First-principles data

crystal & symmetry & method & result \\
\hline
B$_2$NP & P3m1, trigonal & PET-OMAD-S (machine-learned potential) & elastic stiffness constant C$_{44}$ 161.0 GPa; Poisson's ratio ν$_H$ in the Hill approximation 0.197; Vickers hardness (empirical model) 24.76 GPa; polycrystalline P-wave velocity 11.67 km/s; shear sound speed (polycrystalline) 7.172 km/s; Debye temperature (elastic) 1147 K \\
C$_4$Si$_3$Ti & P-4m2, tetragonal & PET-OMat-S (machine-learned potential) & elastic stiffness constant C$_{44}$ 54.65 GPa; Poisson's ratio ν$_H$ in the Hill approximation 0.305; polycrystalline P-wave velocity 9.505 km/s; shear sound speed (polycrystalline) 5.037 km/s; Debye temperature (elastic) 749.3 K \\
Ga$_2$InSb$_3$ & I-4m2, tetragonal & DFT (PBEsol) & elastic stiffness constant C$_{44}$ 32.81 GPa; Poisson's ratio ν$_H$ in the Hill approximation 0.272; Vickers hardness (empirical model) 3.904 GPa; polycrystalline P-wave velocity 3.836 km/s; shear sound speed (polycrystalline) 2.146 km/s; Debye temperature (elastic) 227.5 K \\
GaN$_3$ScY & P3m1, trigonal & PET-OMat-S+D3(BJ) (machine-learned potential) & elastic stiffness constant C$_{44}$ 74.00 GPa; Poisson's ratio ν$_H$ in the Hill approximation 0.320; polycrystalline P-wave velocity 6.982 km/s; shear sound speed (polycrystalline) 3.592 km/s; Debye temperature (elastic) 527.9 K \\
AlB$_2$N$_2$P & P3m1, trigonal & DFT (PBEsol) & elastic stiffness constant C$_{44}$ 83.80 GPa; Poisson's ratio ν$_H$ in the Hill approximation 0.282; polycrystalline P-wave velocity 10.40 km/s; shear sound speed (polycrystalline) 5.728 km/s; Debye temperature (elastic) 897.1 K \\
CN$_2$VZr$_2$ & I4mm, tetragonal & PET-OMAD-S (machine-learned potential) & elastic stiffness constant C$_{44}$ 105.5 GPa; Poisson's ratio ν$_H$ in the Hill approximation 0.254; polycrystalline P-wave velocity 7.896 km/s; shear sound speed (polycrystalline) 4.535 km/s; Debye temperature (elastic) 672.5 K \\
AlCu$_2$Ti & Fm-3m, cubic & DFT-LDA & elastic stiffness constant C$_{44}$ 115.2 GPa; Poisson's ratio ν$_H$ in the Hill approximation 0.319; polycrystalline P-wave velocity 6.220 km/s; shear sound speed (polycrystalline) 3.208 km/s; Debye temperature (elastic) 457.5 K \\
AgAlCu & F-43m, cubic & DFT (PBEsol) & elastic stiffness constant C$_{44}$ 7.50 GPa; Poisson's ratio ν$_H$ in the Hill approximation 0.457; polycrystalline P-wave velocity 4.106 km/s \\